Computed values

* Li2ZnO2 (Pc): r2SCAN calculated VBM–CBM gap 2.9 eV